NaAuS₂O₈ (P2₁/c, no. 14), neutral S self-interstitial, supercell size: 48 atoms, reference: pure elements by DFT-PBEsol => energy of formation 1.6 eV
Ba2FeTaO6 (Fm-3m), neutral Fe-on-Ta antisite, 40-atom cell, from the pure elements by DFT-HSE06 (remark: not the ground state; doubtful: it includes the strain energy of another functional's geometry) => energy of formation 8.4 eV